Simulation summary

PET-OMAD-S (machine-learned potential) predicts that Ga2Cu2MgSr (space group P-3m1) has a softest optical mode frequency at q = 0 (negative if unstable) of 84.48 cm⁻¹.